monoclinic Sc₆S₂Se (space group C2/m, #12) / PET-MAD-S 1.6 (machine-learned potential) / formation energy per atom: -1.23 eV atom⁻¹
orthorhombic strontium iron oxide (Sr₂FeO₃) (space group Immm, #71) / r²SCAN / formation energy per atom: -2.48 eV atom⁻¹
orthorhombic cesium lithium antimonide (CsLi₂Sb) (space group Pmmn, #59) / r²SCAN-L (remark: doubtful: it includes the strain energy of another functional's geometry) / formation energy per atom: -0.69 eV atom⁻¹
V2NbGa2 (space group P4/mbm) / rSCAN (remark: doubtful: it includes the strain energy of another functional's geometry) / formation energy per atom: -0.25 eV atom⁻¹
rhombohedral LaFAt₂ (space group R3m, #160) / LDA (remark: doubtful: it includes the strain energy of another functional's geometry) / formation energy per atom: -2.52 eV atom⁻¹
monoclinic MgGe₂I₆ (space group C2/m, #12) / MS0 (remark: doubtful: it includes the strain energy of another functional's geometry) / formation energy per atom: -0.68 eV atom⁻¹
triclinic HgHI (space group P1, #1) / PET-OMat-S+D3(BJ) (machine-learned potential) / formation energy per atom: -0.29 eV atom⁻¹
tetragonal chromium tantalum niobium fluoride (Cr₂TaNbF₁₂) (space group I4/mmm, #139) / PBEsol / formation energy per atom: -2.60 eV atom⁻¹
orthorhombic In₆Ga₄As₃P₃Sb₄ (space group C222, #21) / PET-OMat-S (machine-learned potential) / formation energy per atom: -0.17 eV atom⁻¹
tetragonal Hf₂In₄Ga intermetallic (space group P4/mbm, #127) / r²SCAN / formation energy per atom: -0.29 eV atom⁻¹
monoclinic Cu₃AgCd₂Sn₂Se₈ (space group C2, #5) / PET-OMat-S (machine-learned potential) / formation energy per atom: -0.36 eV atom⁻¹
orthorhombic hafnium tantalum tungsten silicide (HfTaW₂Si₂) (space group Fmm2, #42) / HSE06 (remark: doubtful: it includes the strain energy of another functional's geometry) / formation energy per atom: -0.38 eV atom⁻¹
Y2Ni2Se (space group R-3m) / HSE06 (remark: doubtful: it includes the strain energy of another functional's geometry) / formation energy per atom: -1.06 eV atom⁻¹
Sc3Ti3FeBi2 (space group P-62m) / WC (remark: doubtful) / formation energy per atom: -0.42 eV atom⁻¹
hexagonal tantalum cobalt germanide (TaCo₆Ge₆) (space group P6/mmm, #191) / r²SCAN / formation energy per atom: -0.07 eV atom⁻¹
monoclinic zirconium tantalum oxide (ZrTaO₄) (space group P2₁/c, #14) / r²SCAN / formation energy per atom: -3.20 eV atom⁻¹
orthorhombic Mn₂Fe₁₀Pt₂CoNi (space group Imm2, #44) / BEEF-vdW (remark: doubtful: it includes the strain energy of another functional's geometry) / formation energy per atom: -0.04 eV atom⁻¹
orthorhombic NaB₆C (space group Amm2, #38) / PET-MAD-S 1.6 (machine-learned potential) / formation energy per atom: -0.15 eV atom⁻¹
hexagonal Zr₆TeSe₅ (space group P-62m, #189) / r²SCAN / formation energy per atom: -1.35 eV atom⁻¹
trigonal zirconium hafnium selenide (ZrHf₂Se₆) (space group P-31m, #162) / rMS-RPBEl (remark: doubtful: it includes the strain energy of another functional's geometry) / formation energy per atom: -1.29 eV atom⁻¹
PdPtSi2S6 (space group Cm) / LDA (remark: doubtful: it includes the strain energy of another functional's geometry) / formation energy per atom: -0.63 eV atom⁻¹
rhombohedral manganese chromium iron silicide (Mn₃Cr₅Fe₃Si₅) (space group R3m, #160) / PBEsol (remark: doubtful) / formation energy per atom: -0.30 eV atom⁻¹
monoclinic Rb₂SrZn₂Se₂S₂ (space group Cm, #8) / r²SCAN / formation energy per atom: -1.42 eV atom⁻¹
tetragonal Ti₈CuNi₂Pt intermetallic (space group I4/mmm, #139) / HSE06 / formation energy per atom: -0.36 eV atom⁻¹
tetragonal yttrium scandium silicide (YScSi) (space group I4/mmm, #139) / HSE06 (remark: doubtful: it includes the strain energy of another functional's geometry) / formation energy per atom: -0.76 eV atom⁻¹
Hf3Zr2S9Te (space group Cm) / rVV10 / formation energy per atom: -1.60 eV atom⁻¹
monoclinic palladium nickel selenide (Pd₃NiSe₈) (space group C2/m, #12), 2D sheet, 1 layer / LDA (remark: doubtful: it includes the strain energy of another functional's geometry) / formation energy per atom: -0.19 eV atom⁻¹
monoclinic hafnium zirconium niobium nitride (Hf₂Zr₂Nb₃N₇) (space group C2/m, #12) / optB88-vdW (remark: doubtful: it includes the strain energy of another functional's geometry) / formation energy per atom: -1.83 eV atom⁻¹
cubic SnSiC₄N₈ (space group P-43m, #215) / PET-MAD-S 1.6 (machine-learned potential) / formation energy per atom: 0.05 eV atom⁻¹
Cd4La3GdPd8 (space group R-3m) / MACE-MPA-0 (machine-learned potential) / formation energy per atom: -0.68 eV atom⁻¹
monoclinic Cs₂SrSnGeSe₄ (space group Cm, #8) / r²SCAN / formation energy per atom: -1.21 eV atom⁻¹
tetragonal CrCo₈ intermetallic (space group I4/mmm, #139) / r²SCAN (remark: doubtful: the cells may be in different spin or electronic states, so their differences needn't come from the stated change) / formation energy per atom: 0.11 eV atom⁻¹